DFT results

Q: What does r2SCAN meta-GGA give for Sn3GeTe4 in P2/c (-1.5% uniaxial strain along [001])?
A: The cell length a is 7.751 angstrom, the cell parameter along the b axis is 9.002 angstrom, the lattice parameter c is 7.567 angstrom, the density ρ is 6.271 g cm⁻³, the ⟨dNN⟩ is 2.998 angstrom and the shortest center-to-vertex distance in the Sn coordination polyhedron is 3.060 angstrom.

Task: estimate the r2SCAN meta-GGA result for CoNiSi₂ in P2₁, no. 4 ((010)-plane biaxial strain: +2.4%).
Answer: cell length a 4.516 angstrom, cell parameter along the b axis 4.330 angstrom, lattice parameter c 4.526 angstrom, density ρ 6.521 g cm⁻³, ⟨dNN⟩ 2.314 angstrom and shortest center-to-vertex distance in the Ni coordination polyhedron 2.323 angstrom